Simulation summary

PBE0-D3(BJ) on r2SCAN+rVV10 geometries predicts that the reaction Si-O + H2S → Si-SH + H-O of one molecule with one Si-O bond in OSG network (SiCOH) of composition Si30C10O55H30 with a third as many CH3 groups as silicon atoms (at the bond with the most stable TS found) (remark: barely checked against measurements; the glass is a bond-switching model; probably about 0.2 eV too low, to judge by coupled cluster on molecules) has a reaction barrier measured from the molecule's most stable state beside the bond of 1.60 eV.
rev-vdW-DF2//r2SCAN+rVV10 predicts that the reaction O-H* + SnEt4 → O-SnEt3* + C2H6 (first ligand exchange) on α-cristobalite SiO2(101) slab with 4.9 single Si–OH groups per square nanometer of surface (simulation cell of area 1.63 nm²) (remark: r2SCAN+rVV10 missed its lab check on barriers) has an activation energy Ea measured from the adsorbed state of 0.90 eV, a ΔE‡ relative to separated reactants of 0.30 eV, a reverse activation energy relative to the adsorbed products of 1.94 eV and an overall Ea (max. rise from any state to a later state, incl. desorption) of 0.90 eV.
HSE06-D3(BJ)//r2SCAN+rVV10 predicts that the reaction GaCH3* → Ga* + CH3* (decomposition of an adsorbed fragment; the group's CH3 moves to a surface Ge atom that is two bonds from its site) bridging the two atoms of one dimer (Ge and Ge) on Ge(001) 2×1 surface without co-adsorbates (surface supercell of 2.56 nm²) (remark: r2SCAN+rVV10 missed its lab check on barriers; the surface rearranged as it relaxed) has a reaction barrier referenced to the starting point of the path of 1.04 eV and a barrier for the reverse reaction of 1.64 eV.
rev-vdW-DF2//r2SCAN+rVV10 gives the etch step CH3Cl(g) → CH3 (on 1 O) + Cl (on 1 Al) (CH3Cl breaking its C-Cl bond) on α-Al2O3 (1-102) surface without adsorbates (in-plane cell area of 1.22 nm²) (remark: not checked against measurements) an Ea (from the adsorbed state) of 1.47 eV, an E(TS) − E(separated reactants) of 0.76 eV and a reverse activation barrier of 1.83 eV.
HSE06-D3(BJ)//r2SCAN+rVV10 predicts that the etch step (*Si)2(*SiCl)SiCl + CF3(g) → (*Si)2SiCl(CF3) + *SiCl• (CF3• breaking the Si-Si dimer bond) on Si(100)-(2×1), with one Cl on each dimer atom (1.18 nm² cell) (remark: this method missed its lab check on barriers; a lower path may exist; semilocal DFT tends to lower or remove radicals' barriers) has an Ea (from the adsorbed state) of 0.94 eV, an E(TS) − E(separated reactants) of 0.80 eV, a reverse activation barrier of 0.97 eV and an Ea,overall (largest value of later-state energy minus earlier-state energy) of 0.94 eV.
PBE0-D3(BJ) on r2SCAN+rVV10 geometries predicts that the reaction Sn-O + CH3OH → Sn-OCH3 + H-O of one molecule with one Sn-O bond in SnO2 glass (local geometry of one site picked for a low-energy final state: 2.09 Å bond from the attacked Sn (6 O ligands) to the leaving O (bound to 3 Sn, angles to the bond 106° and 124°)) (remark: barely checked against measurements; a learned potential made the glass; other bonds change too; probably about 0.2 eV too low, to judge by coupled cluster on molecules; the search is unsure in glasses with a metal; includes the molecule's move from another atom, where it may react more easily; a higher saddle may lie on the way) has a reaction barrier measured from the molecule's most stable state beside the bond of 1.16 eV.
RPBE//r2SCAN+rVV10 gives the reaction OH* → O* + H* (ligand's decomposition on a metal; following H2O → OH* + H) on bare Ta(110) (1.23 nm² cell) (remark: not checked against measurements) an activation barrier of 0.66 eV and a barrier for the reverse reaction of 2.17 eV.
PBE0-D3(BJ) on r2SCAN+rVV10 geometries gives the reaction Si-Si + CH3OH → Si-OCH3 + H-Si of one molecule with one Si-Si bond in a-Si:H with 10 at.% H (H12Si108 model) (average of 3 typical bonds) (remark: barely checked against measurements; a learned potential made the glass; probably about 0.2 eV too low, to judge by coupled cluster on molecules; many such bonds gave no path; at some sites the attacked bond doesn't fully break; at some sites a higher saddle may lie on the way) a reaction barrier measured from the molecule's most stable state beside the bond of 2.59 eV.
RPBE//r2SCAN+rVV10 predicts that the reaction W(CO)5* → W(CO)4* + CO* (further dissociation; following W(CO)6 → W(CO)5* + CO*; the grafted W is bonded to four Pt of the surface) on clean (111) surface of Pt (surface supercell of 1.07 nm²) (remark: not checked against measurements; its electronic state is in doubt) has an activation barrier of 0.11 eV and a barrier for the reverse reaction of 0.17 eV.
r2SCAN+rVV10 gives the reaction O-SnI3* + H2O → O-SnI2(OH)* + HI (co-reactant's ligand exchange; following O-H* + SnI4 → O-SnI3* + HI; the grafted Sn is bonded to one O and one OH of the surface) on hydroxylated cubic bixbyite In2O3(111) with 3.4 bridging OH groups per nm² (surface supercell of 1.78 nm²) (remark: this method missed its lab check on barriers; a higher saddle may lie on the way; a lower path may exist; the barrier may be largely the molecule's release from another site) an Ea from the adsorbed state of 1.59 eV, an apparent activation energy (TS relative to the separated reactants) of 0.48 eV, a reverse activation energy from the adsorbed products of 0.21 eV and an effective energy barrier including the desorption step (largest climb from any state to any later state) of 1.86 eV.
HSE06-D3(BJ)//r2SCAN+rVV10 gives the reaction O-H* + Hf(NMe2)4 → O-Hf(NMe2)3* + HNMe2 (first ligand exchange) on hydroxylated monoclinic HfO2 (-111) with terminal OH, bridging OH and H2O densities of 2.3, 2.3 and 2.3 nm⁻² respectively (simulation cell of area 1.31 nm²) (remark: r2SCAN+rVV10 missed its lab check on barriers; a barrierless path may exist) an activation energy Ea measured from the adsorbed state of 0.00 eV, a ΔE‡ relative to separated reactants of -1.88 eV and a reverse activation energy relative to the adsorbed products of 1.14 eV.
r2SCAN+rVV10 gives the reaction N-H* + Si2H6 → N-SiH2(SiH3)* + H2 (first ligand exchange) on β-Si3N4(0001) functionalized with 6.0 NH2 and 6.0 NH per square nanometer (simulation cell of area 1.50 nm²) (remark: this method missed its lab check on barriers) an activation energy Ea measured from the adsorbed state of 1.45 eV, a ΔE‡ relative to separated reactants of 1.10 eV, a reverse activation energy relative to the adsorbed products of 1.78 eV and an overall Ea (max. rise from any state to a later state, incl. desorption) of 1.45 eV.